Computed values

crystal; symmetry; functional; B0 [GPa]
RbAgO₄H₄; C2/m; r2SCAN+rVV10; 33
InAs₃O₉; R-3m; r2SCAN+rVV10; 153
NiPdO₃ (nickel palladium oxide); P2₁/c; r2SCAN meta-GGA; 218
Ge3Nb8SiTe16; P-1; r2SCAN+rVV10; 39
ZrFeGe₂ (zirconium iron germanide); Pbam; r2SCAN meta-GGA; 132
Cu₁₁O₃ (copper oxide); C2/c; r2SCAN meta-GGA; 130
SrHgS2; Pnnm; r2SCAN meta-GGA; 32
Mo₄GaB₄ (molybdenum gallium boride); P-4m2; r2SCAN meta-GGA; 283
ScHf₆TaGe₁₆ (scandium hafnium tantalum germanide); C2; GGA-PBEsol; 123
Ti₃Nb₇B₂₀ (titanium niobium boride); Pmmm; r2SCAN meta-GGA; 287
MgBa₂PoO₆; Fm-3m; r2SCAN meta-GGA; 116
Ge₃Si; P-4m2; r2SCAN meta-GGA; 78
AgSn₃Te₄ (silver tin telluride); Pm-3m; r2SCAN meta-GGA; 48
Y₆BeC₅ (yttrium beryllium carbide); P6₃/mcm; r2SCAN+rVV10; 113
K₃Cr₂V₂F₁₃ (potassium chromium vanadium fluoride); I4/mmm; r2SCAN meta-GGA; 72
TlHfO₅As; P2₁/c; r2SCAN meta-GGA; 66